## clean hexagonal La₂O₃(0001), surface O atom (bonded to 4 La; 1.1 Å below the adsorbate-free surface's top heavy atom) beside reacted H2S (split into SH (on La) and H (on O)), adsorption density 0.83 nm⁻²
r2SCAN ΔSCF on r2SCAN+rVV10 geometries results
remark: its lab check passed, but had no case like this; the substrate's O line converged slowly; other products may be lower
initial-state part of the O 1s shift (relative to the substrate's own line): -0.34 eV

## H-passivated Si(100)-2×1 surface made up of H–Si–Si–H dimers, band of the rock of CH3 bonded to Si (mixed with the antisymmetric Si-C stretch of CH3 bonded to Si; the 2nd highest in wavenumber of 3 such; 2 modes per cell) at the reacting site after the step Si-H* + SiMe3Cl → Si-SiMe3* + HCl, simulation cell of 1.2 nm²
rev-vdW-DF2 results
remark: not checked against measurements; the product may have lower forms
infrared intensity (per cell, field normal to the surface): 0.3 km/mol

## a-InGaZnO₄ with 6.9 surface OH sites per nm², band of the Ga-O stretch of O bonded to Ga and Si (mixed with the Si-O stretch of O bonded to Ga and Si; 2 modes per cell) at the reacting site after the step O-H* + O-SiH3* → (O)2SiH2* + H2 (earlier: SiH3(NiPr2) binds at O-H and loses NiPr2 as HNiPr2), simulation cell of 1.2 nm²
r2SCAN+rVV10 results
remark: not checked against measurements; one small patch, and a learned potential made the glass; the product may have lower forms
infrared intensity (per cell, field normal to the surface): 17 km/mol

## hydroxylated (111) surface of bixbyite-type Y₂O₃ with a bridging OH coverage of 3.1 nm⁻², surface Y atom (bonded to 6 O, and to O of the adsorbate; 1.5 Å below the adsorbate-free surface's top heavy atom; one of 2 alike) beside reacted HCOOH (split into CHO2 (on Y) and H (on O)), adsorption density 0.52 nm⁻²
r2SCAN on r2SCAN+rVV10 geometries results
remark: other products may be lower
Bader charge of Y (ground state): 2.23 e
Bader charge of Y (with the core hole, counting its charge): 2.53 e

## reaction ScCp2Cl(g) + 10 SiHCl3(g) → ScSi(s) + 6 SiCl4(g) + 3 SiCl2(g) + 5 C2H2(g) + 9/2 H2(g) + HCl(g)
ωB97M-V with measured sublimation enthalpies and rev-vdW-DF2's formation energy of the solid results
remark: this method missed its lab check
reaction enthalpy at 298 K: 16.73 eV

## gallium nitride (GaN), substitutional calcium impurity at the gallium site complexed with a substitutional fluorine impurity at the nitrogen site, in the q = +1 charge state
r²SCAN results
Bader charge of Ga (mean over 3 atoms 2.6 Å from the defect's centre): 1.61 e
Bader charge of N (one atom 2.8 Å from the defect's centre): -1.67 e
Bader charge of N (mean over 2 atoms 2.9 Å from the defect's centre): -1.67 e
Bader charge of N (one atom 3.0 Å from the defect's centre): -1.62 e
Bader charge of N (mean over 2 atoms 3.2 Å from the defect's centre): -1.61 e
Bader charge of N (mean over 2 atoms 3.3 Å from the defect's centre): -1.60 e

## bare α-Al2O3(0001), C atom (bonded to 3 H and F) of intact adsorbed CH3F, coverage 0.73 per nm²
r2SCAN ΔSCF on r2SCAN+rVV10 geometries results
remark: its lab check passed, but had no case like this; less sure, as electrons probably drifted into a level that the hole pulls down
core-level C 1s binding energy (from the vacuum level of the adsorbate-free surface, calibrated to one measured line): 293.33 eV

## monoclinic ZrO2 (space group P21/c), Co on Zr's site, charge 0, spin 5/2, about C1 symmetry, nucleus: O with 1 Co at 1.84 Å and 2 Zr at 2.11 to 2.18 Å, 1.84 Å from the atom with the most spin
r2SCAN on HSE06 geometries results
quadrupole coupling eQVzz/h of ¹⁷O: -1.38 MHz
net spin on the atom (in its Voronoi cell): 0.362 electrons